| Formula | Symmetry | Functional | Lowest optical phonon at the zone centre (negative if imaginary) [cm⁻¹] |
|---|---|---|---|
| Cu2SrS2 | I4/mmm | PET-OMAD-S (machine-learned potential) | 90.83 |
| Pb2Cd2Sb3P | C2 | PET-MAD-S 1.6 (machine-learned potential) | 37.67 |